formula, theory, valence-band offset (Xe minus ScNiBi) [eV], conduction-band offset (Xe minus ScNiBi) [eV]
cubic Xe(110)/cubic ScNiBi(110) heterostructure, r2SCAN+rVV10 with HSE06 band edges, -5.22, 1.55